Simulation summary

Crystal, Space group, Functional, Remark, Energy of mixing from MgTi2O5 and MgSn2O5 in the Cmcm structure [meV/atom]
Mg2Ti3SnO10, Cm, PBEsol, doubtful: it includes the strain energy of another functional's geometry, 21.11